Simulation summary

Within r²SCAN, EuCu4Al8 (I4/mmm) is found to have a magnetic moment per atom of 0.00 μ_B/atom.

Within r²SCAN, NaCuZnF6 (P-31c) is found to have a magnetic moment per atom of 0.22 μ_B/atom.

K2MnHf2Se6 (C2/m) was studied in r2SCAN+rVV10, where its magnetic moment per atom equals 0.00 μ_B/atom.

Within r²SCAN, La3Mg4Sn4 (Immm) is found to have a magnetic moment per atom of 0.06 μ_B/atom.

CoCrRuO6 (P4_2nm) was studied in r2SCAN+U, where its magnetic moment per atom equals 0.33 μ_B/atom.

Cr4Al8Si3 (P-1) was studied in r²SCAN, where its magnetic moment per atom equals 0.00 μ_B/atom.

EuMn2O3 (P-3m1) was studied in r2SCAN+U, where its magnetic moment per atom equals 0.00 μ_B/atom.

Cu2F3 (Imm2) was studied in r²SCAN, where its magnetic moment per atom equals 0.20 μ_B/atom.

Within r²SCAN, FeHf8Te6 (Pmmn) is found to have a magnetic moment per atom of 0.00 μ_B/atom.

Within r2SCAN+U, Rb6ZnFeO5 (Cm) is found to have a magnetic moment per atom of 0.00 μ_B/atom.

Within r2SCAN+U+rVV10, K2CrBr4 (P4/mmm) is found to have a magnetic moment per atom of 0.00 μ_B/atom.

Within r²SCAN, Yb6Mn23 (Fm-3m) is found to have a magnetic moment per atom of 1.07 μ_B/atom.